Q: What does DFT (LDA) give for Cs2ZnGeCl6 (space group Fm-3m) (remark: without LO-TO splitting)?
A: The highest-frequency Γ mode without LO–TO splitting is 284 1/cm.

Task: estimate the DFT-PBEsol result for NaBiSe2 (space group R-3m) (remark: without LO-TO splitting).
Answer: highest-frequency Γ mode without LO–TO splitting 166 1/cm

Task: estimate the DFT-HSE06 result for NbAuAl (space group P-6m2) (in the unit cell of HfAuAl) (remark: without LO-TO splitting).
Answer: highest-frequency Γ mode without LO–TO splitting 314 1/cm

Task: estimate the DFT-HSE06 result for CrW2 (space group C2/m) (in the unit cell of VW2) (remark: without LO-TO splitting).
Answer: highest-frequency Γ mode without LO–TO splitting 301 1/cm